Simulation summary

Within PBE+D3(BJ), ordered InTe0.125S0.125Se0.75 (#160) (biaxially strained by -3% in the (0001) plane, cell otherwise fixed) (remark: without LO-TO splitting) is found to have a top optical phonon of 278 cm⁻¹. LiMnO2 (#2) (-1.5% (001) biaxial strain) was studied in MACE-MPA-0+D3(BJ) (machine-learned potential), where its energy relative to the unstrained cell equals 4.880 meV/atom and its mean in-plane stress, positive in tension equals -5.550 GPa. Within GGA-PBE, Sn2Ge5Si5 (#156) is found to have a lattice constant a of 4.093 Å, a lattice constant c of 20.07 Å, a density of 4.226 g/cm³, a mean distance to the nearest neighbour of 2.466 Å, a shortest distance from Si to its first shell of neighbours of 2.352 Å and a longest distance from Si to its first shell of neighbours of 2.622 Å. Within PBE+D3(BJ), 21R-SiC (R3m) (remark: doubtful: it includes the strain energy of another functional's geometry) is found to have an energy of formation of -0.3 eV per atom. When SiC (phase not stated) is measured, the formation enthalpy is -65.3 kJ/mol (298 K, marked uncertain). CaHgH3F (#38) was studied in PBE+D3 (remark: doubtful: it includes the strain energy of another functional's geometry), where its energy of formation equals -0.7 eV per atom. Within AM05, zinc-blende SiGe (F-43m) is found to have a volume of 22 Å³ per atom. zinc-blende WN was studied in PBEsol+SOC, where its density of states within about 0.2 eV of the Fermi level equals 0.932 states/eV per atom and its mean Fermi velocity equals 4.206 10⁵ m/s. tetragonal PdO was studied in MACE-MPA-0 (machine-learned potential), where its energy of formation equals -0.6 eV per atom. Measurements on it find a formation enthalpy of -27.37 kcal/mol (standard value). ordered ReS1.25Se0.75 (#6) (biaxially strained by -4.5% in the (001) plane, cell otherwise fixed) was studied in PBE+D3(BJ), where its computed band gap equals 0.0 eV. Within GGA-PBE, wurtzite MgTe (+1.5% (0001) biaxial strain) is found to have a lowest optical phonon at the zone centre (negative if imaginary) of 40.61 cm⁻¹. PbSrTi2O6 (P4/mmm) was studied in r²SCAN, where its density equals 6.671 g/cm³, its mean distance to the nearest neighbour equals 2.125 Å, its lattice constant a equals 5.552 Å, its lattice constant c equals 3.929 Å and its mean distance from the Sr site to its 12 nearest neighbours equals 2.767 Å. Mg2Zn3O5 (R-3m) (-1% uniaxial strain along [11-20]) was studied in rigid-ion Morse (force field), where its energy relative to the unstrained cell equals 0.814 meV/atom and its uniaxial stress, positive in tension equals -2.842 GPa. ScAlAs2 (#123) was studied in LDA, where its elastic constant C33 equals 176.4 GPa, its elastic constant C44 equals 28.90 GPa, its Poisson's ratio (Hill average) equals 0.273, its longitudinal speed of sound in a polycrystal equals 5.648 km/s, its transverse speed of sound in a polycrystal equals 3.155 km/s and its elastic Debye temperature equals 392.2 K. Within GGA-PBEsol, spinel CoRh2O4 is found to have a volume of 11 Å³ per atom. MgMnOSe (#6) was studied in GGA-PBEsol, where its net moment equals 0.0 μB per atom. Sc2AgCu (P4mm) was studied in GGA-PBEsol, where its energy of formation equals -0.1 eV per atom.